Task: estimate the TASK on r²SCAN+rVV10 geometries result for hexagonal 2H-MoS₂ (P63/mmc) with Mo sites 3.12% occupied by Re (5.8×10²⁰ dopants/cm³) (ordered uncharged dopants in a bulk layered crystal, r2SCAN+rVV10-optimized lattice of the undoped material, spin-orbit effects ignored) (remark: the same calculation in HSE06 missed its lab check; the mass is rough, as the band is strongly mixed; the sampled k-points may miss some valleys).
Answer: m*_opt (electrons) 0.781 m_0 and bare free-carrier plasmon energy 1.01 eV